First-principles data

crystal  system  theory  remark  stockholder (Hirshfeld) charge on Sb [e]  Hirshfeld partial charge on each Me ligand [e]  net Hirshfeld charge on the diisopropylamido (NiPr₂) ligand [e]  Hirshfeld N_α − N_β for the Sb atom  Hirshfeld ρ_s per Me ligand  Hirshfeld spin population on the diisopropylamido ligand
gaseous SbMe2(NiPr2)⁺  doublet, cation of: (diisopropylamido)dimethylantimony  ωB97X-D3(BJ)  the ion is at best metastable  0.47  0.00  0.54  0.01  0.02  0.96